Calculated properties

formula; symmetry; system; measured; theory; result
Pt3SSe5; P3m1; in the Sn3SSe5 lattice; -; PBE0; calculated band gap 1.67 eV
Mo3VC2; Pc; -2% biaxial strain parallel to (001); -; DFT-PBEsol; volume 11.6 Å³/atom
Nb2CN; R-3m; +1.5% (10-10) biaxial strain, out-of-plane dimension fixed; -; PET-OMat-S (machine-learned potential); "energy relative to the unstrained structure 10.19 meV per atom; ⟨σ_∥⟩ (tension positive) 9.118 GPa"
La2Ag4TlCd; P4/mmm; -; -; DFT (r2SCAN); volume 23.6 Å³/atom
TaMoS3Te; P3m1; -; -; r²SCAN+rVV10; volume 20.6 Å³/atom
Al2In4As5Sb; Cm; -; -; r²SCAN0; calculated band gap 1.33 eV
α-BiI; -; -; -; r²SCAN+D3(BJ); "lattice parameter a 14.69 Å; b 4.378 Å; length of lattice vector c 20.29 Å; density 6.853 g/cm³; mean distance to the closest neighbouring atom 3.082 Å; β angle of the conventional unit cell 93.31 °"
VO2; I41/amd; -; VO2 (P21/c): density 4.65 g/cm³ (specific gravity); DFT-PBEsol; "density 4.279 g/cm³; mean distance to the closest neighbouring atom 1.910 Å; lattice parameter a 3.749 Å; length of lattice vector c 9.161 Å; average distance from the V site to its 6 nearest neighbors 1.915 Å"